DFT results

Q: What does r2SCAN+rVV10 give for a β-Ga$_{2}$O$_{3}$ film (C2/m phase, (010) orientation, free-standing, 10 cation layers) (indexing cell 12.2 Å × 3.0 Å × 5.8 Å, H$_{2}$O uptake of 2 per 69 Å² per side) (remark: not checked against measurements)?
A: The energy relative to the bulk β (C2/m) phase and free H2O at 0 K is 195.8 meV per cation.